RbK2TbV2O8 (P-3m1)
functional: r2SCAN
average Bader volume of Rb: 26.5 Å3
average Bader volume of K: 19.1 Å3
average Bader volume of Tb: 13.9 Å3
average Bader volume of V: 7.5 Å3
average Bader volume of O: 17.6 Å3

Ag4CuTe3Se8 (C2/m)
functional: r2SCAN
average Bader volume of Ag: 20.1 Å3
average Bader volume of Cu: 13.6 Å3
average Bader volume of Te: 25.5 Å3
average Bader volume of Se: 25.2 Å3

Ba4In3Ga (Pmm2)
functional: r2SCAN
average Bader volume of Ba: 34.5 Å3
average Bader volume of In: 46.7 Å3
average Bader volume of Ga: 42.3 Å3

Rb2CeScSe4 (P2/m)
functional: r2SCAN+rVV10
average Bader volume of Rb: 28.3 Å3
average Bader volume of Ce: 21.1 Å3
average Bader volume of Sc: 11.5 Å3
average Bader volume of Se: 37.9 Å3

Na2TeO4 (P21/c)
functional: r2SCAN
average Bader volume of Na: 8.6 Å3
average Bader volume of Te: 9.0 Å3
average Bader volume of O: 16.4 Å3

Zr2TiNi2 (P4/mbm)
functional: r2SCAN
average Bader volume of Zr: 15.0 Å3
average Bader volume of Ti: 15.1 Å3
average Bader volume of Ni: 19.2 Å3

CaPt2AlSn (P4/nmm)
functional: r2SCAN
average Bader volume of Ca: 14.0 Å3
average Bader volume of Pt: 29.3 Å3
average Bader volume of Al: 7.3 Å3
average Bader volume of Sn: 21.3 Å3

Cu3RhF8 (P1)
functional: r2SCAN+U
average Bader volume of Cu: 10.9 Å3
average Bader volume of Rh: 11.9 Å3
average Bader volume of F: 14.1 Å3

Eu3WO6(BO3) (P63)
functional: r2SCAN
average Bader volume of Eu: 14.6 Å3
average Bader volume of W: 9.2 Å3
average Bader volume of B: 1.4 Å3
average Bader volume of O: 13.0 Å3

Ba2MgPt2 (Immm)
functional: r2SCAN
average Bader volume of Ba: 28.1 Å3
average Bader volume of Mg: 10.7 Å3
average Bader volume of Pt: 35.3 Å3

La4RhAl12 (Im-3m)
functional: r2SCAN
average Bader volume of La: 22.4 Å3
average Bader volume of Rh: 32.5 Å3
average Bader volume of Al: 19.3 Å3

K3Ca2PaSe6 (C2/m)
functional: r2SCAN+rVV10
average Bader volume of K: 21.5 Å3
average Bader volume of Ca: 14.0 Å3
average Bader volume of Pa: 20.0 Å3
average Bader volume of Se: 39.7 Å3